Calculated properties

ZrTiS2Se2 [Pm], As substituting for S (next to 1 Ti and 2 Zr), 1 in 8 | MACE-MPA-0 (machine-learned potential) (remark: doubtful: it includes the strain energy of another functional's geometry) | ΔE_sub 2.0 eV
Cs2O [#166], (11-20) facet, 6.4 Å film | r2SCAN (remark: doubtful: it includes the strain energy of another functional's geometry) | specific surface energy 0.2 J/m²
Co3Ge2 [#187], (11-20) facet, 3.9 Å film | PBE | magnetic moment per atom 0.6 μB/atom
CdHg2ZnTe4 [Pmm2], As substituting for Te (next to 2 Hg and 2 Zn), 12.5% As | PBE | computed energy separation between the highest filled and lowest empty states 0.000 eV
Al3NPAs [#156], (11-20) facet, 5.5 Å film | PET-OMat-S (machine-learned potential) | specific surface energy 0.5 J/m²
PtNi2, (001) film, about 12 Å thick ({110} on the underlying cubic axes), with Pd for the outermost Ni | PBEsol | DOS near EF (about ±0.2 eV) 1.548 states/eV per atom | spin polarization near the Fermi level -47.59 % | largest atomic spin magnetic moment 0.745 μ_B
Pt5S2Se8 [#1], bismuth-for-platinum substitution (site 1 of 5), 1 in 10 | rVV10 | ΔE_sub 1.0 eV
BaSi2 [#191], (11-20) facet, 16.4 Å film | LDA | electron work function 3.3 eV
NiH [Fm-3m], (001) surface, 7.3 Å film | MACE-MPA-0 (machine-learned potential) | specific surface energy 2.5 J/m²
GaInP2 [#156] | PET-OMat-S (machine-learned potential) | formation enthalpy -0.3 eV per atom
HfSSe, neutral Se vacancy (site 1 of 3) in a sheet, 27-atom cell | SCAN | electron work function 4.9 eV
SnZn2GeO6 [#146], neutral tin-on-germanium antisite defect, 40-atom cell, from the pure elements | SevenNet-l3i5 (machine-learned potential) | E_form 0.1 eV
HgCdTe2 [#160], (11-20) facet, 4.7 Å film | HSE06 | ionization potential (IP) 5.7 eV
AlGa3InBP6 [#1] | PBEsol+D3(BJ) | computed largest gap near EF 1.119 eV | computed energy separation between the highest filled and lowest empty states 1.119 eV
ZrLiSiP [#129], (100) facet, 5.3 Å film | PBE | electron work function 4.1 eV
alpha-Ge3N4, neutral interstitial hydrogen atom, 28-atom cell, N-rich | r²SCAN+rVV10 (remark: doubtful: it includes the strain energy of another functional's geometry) | E_form 1.8 eV